DFT results

beta-InSe in P63/mmc, Nb_Se defect, 1 in 16 by r2SCAN+rVV10 => a-axis length 4.022 Å, unit-cell parameter c 16.30 Å, average distance from the impurity site to the 3 nearest atoms 2.712 Å, change in average atomic volume -3.914 %
AgNi5Te8 in I-4m2, neutral Va_Te defect (next to 1 Ag and 3 Ni), 28-atom cell by HSE06 hybrid DFT => D(E) averaged from about 0.4 eV below to about 0.4 eV above EF 0.417 states/eV per atom
NiPtO3 in R-3, (11-20) surface, 7.7 Å film by r2SCAN meta-GGA (remark: not the ground state) => electron work function 6.54 eV
CoFeNi6 in Cmcm by HISS (remark: doubtful: it includes the strain energy of another functional's geometry) => energy of mixing ΔE_mix (reference states: CoNi3 and FeNi3, both in space group I4/mmm) -21.63 meV/atom
infinite-layer SrCuO2 in P4/mmm by r2SCAN+SOC => D(E) averaged from about 0.4 eV below to about 0.4 eV above EF 0.183 states/eV per atom
AgF2Na in R-3m by DFT (PBEsol) (remark: without LO-TO splitting) => highest Γ-point phonon frequency 469 cm^-1
vacancy-ordered double perovskite Br6Cs2Te, I_Br defect, 1 in 24 by DFT (PBEsol) => ΔE_sub 0.37 eV
I5La2(001) surface in P21/m, 14.7 Å film by optB88-vdW => D(E) averaged from about 0.2 eV below to about 0.2 eV above EF 0.615 states/eV per atom